First-principles data

rev-vdW-DF2 gives Ru(acac)3 adsorbed on Ru/Si-terminated CsCl-type RuSi(110) (acac: acetylacetonate) an intramolecular Ru–C bond length of the adsorbed species of 2.14 Å.